Calculated properties

| formula | space group | case | theory | result |
|---|---|---|---|---|
| Nb2MoCu | P4/mmm, #123 | W_Mo defect, 1 in 8 | BEEF-vdW | DOS within ~0.4 eV of EF 0.774 states/eV per atom |
| Rh2Al5 | P63/mmc, #194 | Si_Al defect (next to 8 Al and 4 Rh), 1 in 20 | r²SCAN+D3(BJ)-ATM+SOC | DOS within ~0.4 eV of EF 0.210 states/eV per atom |
| La5InSc2O12 | P1, #1 | - | SevenNet-l3i5 (machine-learned potential) | formation energy referenced to the R-3 phases of In3ScO6 and La3ScO6 20.70 meV atom⁻¹ |
| MnAuAg | I4mm | - | r2SCAN meta-GGA | net spin moment 1.40 μB per atom |